DFT results

Formula	Symmetry	experimental value	Method	Bulk modulus K [GPa]
Li5NI2	Immm	-	DFT (r2SCAN)	24
Al1 B8 Mg2 Ta1	P6/mmm	-	DFT (r2SCAN)	194
Dy5 In4 Ni2	Pbam	-	DFT (r2SCAN)	73
Tl2Nb6VCl18	R-3	-	r²SCAN+U	32
Au1 Th2	I4/mcm	-	DFT (r2SCAN)	84
Ca2NiCuGa	Imm2	-	DFT (r2SCAN)	58
skutterudite rhodium triantimonide	-	bulk modulus = 95 GPa (skutterudite, powder, 298 K, Birch fit below 10 GPa, B0' fixed at 6, high-pressure XRD)	DFT (r2SCAN)	98
Mg23 Ru1 Y6	Fm3̄m	-	DFT (r2SCAN)	43
C₁₂H₆N₄O₂Zn	Pc	-	r²SCAN+rVV10	25
Ag3 In8 La3	Immm	-	DFT (r2SCAN)	64
Mg2Pt2In	Immm	-	DFT (r2SCAN)	108
Se1 Te3 Ti2	Pm	-	r²SCAN+rVV10	30
nickel pyroarsenate	P1	-	r²SCAN+U	120
In2 Pd3 Sc1	P3̄m1	-	DFT (r2SCAN)	132
sodium octafluoroprotactinate(V)	I4/mmm	-	DFT (r2SCAN)	49
Ni1 Zn3	P6₃/mmc	-	DFT (r2SCAN)	134
Mn1 O7 P2 Ra1	P1̄	-	r²SCAN+U	56
Sc4NiPt2Zn	R-3m	-	DFT (r2SCAN)	125
N1 P3 Sr6	R3̄	-	r²SCAN+rVV10	36
Mn1 O4 Ti2	I4₁/a	-	r²SCAN+U	163
TaO(PO4)	Cc	-	DFT (r2SCAN)	81
Ta2BS	P63/mmc	-	DFT (r2SCAN)	201
BaIn4Sn2	P42/mnm	-	DFT (r2SCAN)	38
Hf1 S8 Y6	Fm3̄m	-	DFT (r2SCAN)	89